Computed values

Within r2SCAN, Sr6SiGeO2 (Pmn21) is found to have a mean distance from Ge to its 8 nearest neighbours of 3.380 Å.
Li6Be3SiGe2 (Imm2, orthorhombic) was studied in PBEsol, where its mean distance from Ge to its 8 nearest neighbours equals 2.513 Å.
Within r2SCAN, Ru4NiGe5 (C2/m, monoclinic) is found to have a mean distance from Ge to its 8 nearest neighbours of 2.599 Å.
RuPd3Si3Ge (Pm, monoclinic) was studied in r2SCAN, where its mean distance from Ge to its 8 nearest neighbours equals 2.585 Å and its mean distance from Si to its 8 nearest neighbours equals 2.571 Å.